Computed values

According to r2SCAN on a learned potential's paths, Zn_i migration in 6H-ZnS [P6_3mc, #186] (ion charge: 2, path: the easiest) has a migration barrier of 0.60 eV.